DFT results

| crystal | space group | functional | volume [Å³ per atom] |
|---|---|---|---|
| PrRu4As12 | Im-3, no. 204 | r²SCAN | 18.3 |